According to r2SCAN, TiPd6Tl (P4/mmm) has a reflectance (450 nm) of 65 %, a reflectance (550 nm) of 67 %, a reflectance (633 nm) of 63 % and a reflectance (650 nm) of 63 %. At the r2SCAN level, tetragonal LaZrRh (P4/nmm, tetragonal) shows a volume of 24.7 Å³/atom. According to r2SCAN+U+rVV10, monoclinic FePdCl5 (C2/c, monoclinic) has an electron mass (at 2° from the normal to the bc plane) of 0.54 m_e and an electron mass (at 2° from c) of 3.3 m_e. According to r2SCAN, orthorhombic YScMg (Cmcm, orthorhombic) has a volume of 26.8 Å³/atom.